Calculated properties

[r²SCAN] InGa5P4As2 [Cm]: cell parameter a = 14.73 Å, length of lattice vector b = 3.941 Å, c lattice constant = 9.420 Å